## melt-quenched amorphous InGaZnO4 (quench rate 270 K/ps), O atom (bonded to 2 In, 1 Ga and 1 Zn; 3.48 Å from the defect) at an O vacancy (charge 0; the missing O was bonded to 2 Ga and 1 Zn; nearest metals Zn at 1.6 Å, Ga at 1.8 Å, Ga at 1.8 Å, Zn at 3.2 Å and In at 3.4 Å)
HSE06 on r2SCAN geometries results
remark: such values missed their lab check; a learned potential made the glass
¹⁷O C_Q: -2.61 MHz